Simulation summary

Within vdW-DF2, RuO2 (space group P42/mnm) is found to have a density of states within about 0.2 eV of the Fermi energy of 0.585 states/eV per atom.